## amorphous phase of Zr2Al2O7, reaction Al-O + H2 → Al-H + H-O of one molecule with one Al-O bond, final state, representative 2.08 Å Al–O bond, attacked Al with 5 O neighbours, leaving O with 2 Al + 2 Zr neighbours at 91°, 94°, 109° to the bond
r2SCAN+rVV10 results
remark: a learned potential made the glass; other bonds change too
Bader charge on the attacked Al atom: 2.47 e
QTAIM charge of the leaving O atom: -1.39 e
AIM charge on the attacking hydrogen atom from the reactant molecule: -0.62 e
Bader charge on the transferred H atom: 0.59 e

## Ga2O3 (amorphous), Ga atom (bonded to 5 O at 1.84 to 2.11 Å), defect-free quenched configuration #7
r2SCAN with semicore states results
remark: such values missed their lab check; a learned potential made the glass
⁷¹Ga quadrupolar coupling constant C_Q: -30.8 MHz

## Al2O3 on 4H-SiC(0001), O atom (bonded to 3 Al at 1.77 to 1.86 Å; 3.1 Å from the defect's centre; 3.0 Å into the amorphous Al2O3 from the interface at the Si face (0001) of 4H-SiC) at an O vacancy (charge +2; 2.9 Å into the amorphous Al2O3 from the interface at the Si face (0001) of 4H-SiC) in a stack
r2SCAN ΔSCF on HSE06 geometries results
remark: atoms' shifts narrowly missed their lab check; one small model of the interface; includes a wider rearrangement of the stack; atoms move off their sites
O 1s XPS peak shift toward higher binding energy from the average position inside the amorphous Al2O3 before the defect is introduced: 0.66 eV

## Mo3Si in Pm-3n, N_{i} diffusion, exposed to NH3 and H2 at 1 bar each, extrapolated from infinite dilution, ignoring compound formation
RPBE + harmonic transition-state theory on rescaled r2SCAN geometries and vibrations results
remark: not checked against measurements
log10 P (permeability in atoms/m/s, T = 100 °C): -26.8
log10 P (permeability in atoms/m/s, T = 400 °C): -4.2
log10 P (permeability in atoms/m/s, T = 800 °C): 6.5

## 4H-SiC, H–Ga complex (H_{i}–Ga_{Si}), 4H polytype, charge -1, spin 1/2, on the quasi-cubic site of Si, about Cs symmetry, nucleus: Si with 4 C at 1.89 to 1.91 Å and 1 H at 2.00 Å, 2.0 Å from the atom with the most spin
PBEsol on HSE06 geometries results
remark: this charge is never the stable one
Voronoi atomic spin population ρ: 0.020 electrons

## AlN, vacancy–Ge complex (Va_{N}–Ge_{Al}), charge -2, atom: N with 3 Al at 1.87 to 1.88 Å and 1 Ge at 2.34 Å, 1.8 Å from the defect
HSE06 ΔSCF on r2SCAN geometries results
remark: such values missed their lab check
N 1s XPS chemical shift relative to the defect-free host: -1.62 eV

## diamond cubic Si in Fd-3m, Au on Si's site next to Bi on Si's site, net spin 3 μB at charge +1 and 2 μB at charge 0, in a metastable form at charge 0
r2SCAN meta-GGA results
remark: the spin is unsure; a lower electronic state was found; such energies were too low in their lab check
Eem for electron capture at q = +1 (vertical, if radiative): 0.63 eV
vertical optical transition energy for hole ionization at q = +1: 0.15 eV

## α-cristobalite SiO2(101) with a single-silanol density of 4.9 nm⁻², reaction O-TaCl3(OH)* + H2O → O-TaCl2(OH)2* + HCl (co-reactant's ligand exchange; following O-H* + TaCl5 → O-TaCl4* + HCl and then O-TaCl4* + H2O → O-TaCl3(OH)* + HCl; the grafted Ta is bonded to one O and one OH of the surface), computational cell spanning 1.63 nm^2
HSE06-D3(BJ)//r2SCAN+rVV10 with a ωB97M-V cluster correction results
remark: r2SCAN+rVV10 missed its lab check on barriers; no saddle was found
activation energy from the adsorbed state: 1.10 eV
overall Ea (max. rise from any state to a later state, incl. desorption): 1.10 eV

## ZrO2(-111) (monoclinic phase, bare surface), etch step *OH + *OH → *O + H2O(g) (H2O forming from OH and a neighbouring OH; once the site has reacted with 2 HCl), in-plane supercell area: 1.33 nm2
HSE06-D3(BJ)//r2SCAN+rVV10 results
remark: not checked against measurements; a better way to the gas may need less
product desorption energy: 1.89 eV

## a free-standing (001) film of 6 cation layers cut from monoclinic (P21/c) ZrO2, 2×1 cell, bare, doped with 1 Mg for Zr and 1 O vacancy per 54 Å² cell, dopants in the outermost cation layer
PBEsol on r2SCAN+rVV10 geometries results
remark: the same calculation in r2SCAN+rVV10 missed its lab check; the doped film is only metastable with the dopants in the middle
E_seg (vs. film center, < 0 favorable): -1.253 eV per Mg

## InGaZnO4 (amorphous), O atom (neighbours Ga at 1.83 Å (which has 4 O), Zn at 2.01 Å (4 O), In at 2.11 Å (4 O); 2.61 Å from the defect) at an O vacancy holding one H (charge -1; as H on metal; the missing O was bonded to 1 In, 1 Ga and 1 Zn; nearest metals Ga at 1.7 Å, Zn at 1.7 Å, In at 2.4 Å, Ga at 2.6 Å and In at 2.9 Å)
LAK ΔSCF on r2SCAN geometries results
remark: not checked against measurements; a learned potential made the glass; it may ionize in a larger cell; metals trap two of the electrons, and in HSE06 such forms are almost never as stable as charge +1; without the cell's charged background, about 0.2 eV higher per unit of positive charge
O 1s core-level shift (CLS) from the mean O binding energy in the pristine film: 0.11 eV

## clean (100) surface of germanium with p(2×2) ordering of buckled dimers, Cl atom (bonded to Ti; one of 3 alike) of intact adsorbed TiCl4, adsorbed at a surface density of 0.78 × 10¹⁴ per cm²
r2SCAN ΔSCF on r2SCAN+rVV10 geometries results
remark: its lab check passed, but had no case like this
EB(Cl 2p3/2) (adsorbate-free surface E_vac = 0, calibrated to one experimental line): 203.05 eV

## SiH2I/C54-TiSi2(111) (Si termination, C6H6 precoverage 1.7 nm⁻²), periodic surface cell of 1.82 square nanometres
r2SCAN+rVV10//rev-vdW-DF2 results
remark: the same calculation in rev-vdW-DF2 missed its lab check on clean surfaces; the clean surface's cell may differ in width
coverage-induced change in adsorption energy from the clean surface (positive if weaker): -0.12 eV

## m-HfO2, Sn–C complex (Sn_{Hf}–C_{O}), at the O site with 3 Hf neighbors (average distance 2.08 Å), spin moment 1 μB in the +3 charge state and 0 μB in the +2 charge state
HSE06 hybrid DFT results
remark: it has rearranged away from the named sites; one charge is never the lowest (negative U); the host also self-traps holes; such values missed their lab check
emission FWHM at 0 K for hole capture in charge state +2: 0.53 eV

## ordered Hf0.5Zr0.5O2 in Pc, C–Al complex (C_{O}–Al_{Hf}), polar orthorhombic phase, Hf and Zr in alternate (001) planes, charge 0, spin 1/2, on the O site with 2 Hf and 1 Zr at a mean 2.11 Å, about C1 symmetry, nucleus: Zr with 7 O at 2.03 to 2.78 Å and 1 C at 2.31 Å, 2.31 Å from the atom with the most spin
r2SCAN on HSE06 geometries results
⁹¹Zr quadrupole coupling constant CQ: 23.5 MHz
Voronoi atomic spin population ρ: -0.002 electrons

## loss of one H atom from adsorbed CH3C(O)2CHC(O)O to the Rh(100) surface, leaving CH3C(O)2CC(O)O* and H*
r2SCAN+rVV10//rev-vdW-DF2 results
remark: the same calculation in rev-vdW-DF2 missed its lab check
forward activation barrier from the adsorbed reactant: 0.95 eV

## WC in P-6m2, WC-type structure, under a constant hydrostatic tension of 2 GPa, in tension along [0001], other stresses relaxed, stress and strain counted from the hydrostatic state
DFT (PBEsol) results
σ_true (tension, ε = 1%): 8.81 GPa
σ_true (tension, ε = 2.5%): 21.2 GPa
σ_true (tension, ε = 5%): 39.7 GPa
σ_true (tension, ε = 7.5%): 55.4 GPa
σ_true (tension, ε = 10%): 69.0 GPa

## Sn adatom on suspended single-layer 1H-MoS2 with a single Re_Mo substitution, adsorbed state, 81-atom supercell of the sheet
r2SCAN+rVV10 results
E_HOMO − E_vac (atom side): -4.44 eV
lowest unoccupied molecular orbital (LUMO) energy with respect to the vacuum on the atom's side of the sheet: -4.23 eV

## Si2CN4 in Aea2, La substituting for C
HSE06 hybrid DFT results
remark: less sure for a partly filled d or f shell; the host's gap may be too narrow; not checked against measurements
trap level Et − Ev (0/-): 2.47 eV
trap depth Ec − Et (0/-): 3.32 eV

## Ni2Al3 in P-3m1, one Cl atom captured by the Al monovacancy, lowest among the symmetry-inequivalent Al sites, Cl coordinated by 3 Al + 1 Ni, host Ni relaxed off ideal positions
r2SCAN meta-GGA results
closest Cl-Al contact: 2.23 Å
closest Cl-Ni contact: 2.35 Å
distance from Cl to the nearest ideal Al lattice site (vacant): 0.93 Å
off-centre distance of Cl from the nearest Ni vacancy site: 1.9 Å

## aqueous WO2(OH)-OWO2OH + HF reaction (W–O cleavage, WO3 cluster model), plus 4 explicit H2O, etchant conc. 1 M, route beginning with attachment of the incoming group to the metal
PBE0-D3(BJ)/SMD//B3LYP-D4 results
remark: this method missed its lab check; the metal has fewer neighbors than in many solids, so may react far more easily than its film; the metal may hold too few waters; ωB97M-V's barriers on metals are below measured ones; forms with a further bridge, which can be much lower, were left out
ΔG‡(25 °C, largest rise from reactants or any earlier minimum): 50.4 kJ mol⁻¹
decadic logarithm of the Eyring–Polanyi rate per bond in s⁻¹ at 25 °C with etchant at 1 mol dm⁻³: 4.0

## oxygen vacancy near the SiO2/Si(110) interface, distance to interface 2 = 2.6 Å, in a-SiO2, Si coordination number 2
TASK results
remark: one site in one model; one charge is only metastable; its rebonding leaves an atom further out short of a bond; the same calculation in HSE06 missed its lab check
trap energy ET − EV for the +2/0 transition, referenced to the Si valence band: -0.74 eV

## h-BN in P6_3/mmc, N–Be complex (N_{B}–Be_{B}), using measured cell parameters, net charge +1
r2SCAN meta-GGA results
net Bader charge of one nitrogen atom located 2.7 Å from the centre of the defect: -2.25 e
q_Bader(B) averaged over 3 atoms 3.3 Å from the defect center: 2.22 e
net Bader charge of one boron atom located 3.4 Å from the centre of the defect: 2.23 e
q_Bader(B) averaged over 2 atoms 3.8 Å from the defect center: 2.22 e
net Bader charge of one nitrogen atom located 4.0 Å from the centre of the defect: -2.21 e

## amorphous In-Ga-Zn oxide (In:Ga:Zn = 5:1:3), In atom (neighbours O at 2.12, 2.14, 2.18, 2.19, 2.44 and 2.59 Å; nearest metal Zn at 3.31 Å; 2.68 Å from the defect) at interstitial H (charge +1; as a hydroxyl; nearest metals In at 2.6 Å, In at 2.6 Å, In at 2.7 Å, In at 2.7 Å and In at 2.8 Å)
LAK ΔSCF on r2SCAN geometries results
remark: not checked against measurements; a learned potential made the glass; without the cell's charged background, about 0.2 eV higher per unit of positive charge
In 3d core-level shift (CLS) from the mean In binding energy in the pristine film: 0.37 eV

## unsupported (001) slab of rutile TiO2 (space group P42/mnm) containing 10 cation layers, (2×2) surface cell of 84 Å², 8 HF adsorbed per side
one-shot HSE06 on r2SCAN+rVV10 orbitals and geometries results
remark: this method missed its lab check; sensitive to the arrangement of H; the k-mesh can miss a band edge
ionisation energy from the bulk band edge (face with the higher vacuum level): 8.36 eV
ionisation energy I from bulk Ev at the face with lower E_vac: 8.34 eV

## the reaction Si2Cl6* → SiCl2SiCl3* + Cl* on Si-terminated IrSi(011) (axes b < a < c) precovered with 10.2 P per nm², 1.57 nm² cell
RPBE//rev-vdW-DF2 results
remark: the saddle has no imaginary mode on a rigid slab; DFT didn't follow the whole path; it binds differently on the clean surface
ΔETS relative to the clean surface (gas-phase reference for both): 0.09 eV

## Cl:MgZnO2 (Pmc2₁) at [Cl] = 6.6×10²⁰ cm⁻³, i.e. 1.56% of the O sites, ordered alloy, periodic array of neutral dopants, site beside 2 Mg and 2 Zn, at the undoped r2SCAN lattice, site symmetry m, no spin-orbit coupling
r2SCAN meta-GGA results
remark: the same calculation in HSE06 missed its lab check; another form is close in energy, and other methods may prefer it
optical mass for E ∥ a in the rigid-band model of the undoped crystal at matched electron density: 0.429 m0
conductivity effective mass along b for the undoped host with rigid bands filled to the same electron concentration: 0.448 m0
electron optical mass parallel to c for the rigid-band host at equal carrier concentration: 0.439 m0

## gas-phase dissociation AsCl2(hmds)⁺ → AsCl2⁺ + hmds, hmds: bis(trimethylsilyl)amido
ωB97M-V//ωB97X-D3(BJ) results
remark: not checked against measurements
dissociation energy at 0 K: 3.22 eV

## amorphous In-Zn-O with In:Zn = 1:2, O atom (bonded to 2 In and 2 Zn; 3.01 Å from the defect) at an O vacancy holding one H (charge +1; as H on metal; the missing O was bonded to 2 In and 2 Zn; nearest metals Zn at 1.9 Å, In at 2.0 Å, Zn at 2.3 Å, In at 2.4 Å and Zn at 3.3 Å)
r2SCAN meta-GGA results
remark: such values missed their lab check; a learned potential made the glass
NQCC C_Q for ¹⁷O: 2.21 MHz
asymmetry parameter of the nuclear quadrupole interaction: 0.79

## adsorbate-free Co(0001), Co atom (bonded to 2 C, and to 4 Co of the surface) of intact adsorbed CoCp2, adsorbed at a surface density of 1.19 × 10¹⁴ per cm²
PBEsol ΔSCF on r2SCAN+rVV10 geometries results
remark: not checked against measurements; partly dissociated, with a bond stretched by over 18%; at best metastable, as a reacted form is lower; about the mean of a spin-split line; less sure for a transition metal in a compound
core-level Co 2p3/2 binding-energy shift (relative to Co bonded to 7 C in gaseous CoCp(CO)2, after adding the adsorbate-free surface's work function): -3.62 eV

## single-layer NbOI2 sheet with the NbOI2-type lattice, ε_halogen-bridged = -2%, other axis fixed, relaxed from a polar start
r2SCAN meta-GGA results
remark: the same calculation in r2SCAN+rVV10 missed its lab check
metal polar displacement along the M–O chain axis: 0.134 Å

## (3NH2 + NH3)/GaN(0001) with one adsorbate on each top-layer Ga, surface N atom (bonded to 3 H and Ga; donating 2 H bonds to N, donating an H bond to O; 0.1 Å below the adsorbate-free surface's top heavy atom) beside reacted HCOOH (split into CHO2 (with no bond to the surface) and H (on N)), adsorbed at a surface density of 0.95 × 10¹⁴ per cm²
HSE06 ΔSCF on r2SCAN+rVV10 geometries results
remark: its lab check passed, but had no case like this; the slab has an unscreened polarization field; the slab's own field lowers the top's lines by roughly 0.2 eV against the substrate's; other products may be lower
EB(N 1s) (adsorbate-free surface E_vac = 0, calibrated to one experimental line): 403.27 eV
nitrogen 1s core-electron binding energy shift (ΔCEBE) from the same level in the substrate: 2.23 eV